Computed values

* Kr (Im-3m): r²SCAN+D3(BJ) structural energy difference ΔE relative to the hcp phase 6.13 meV per atom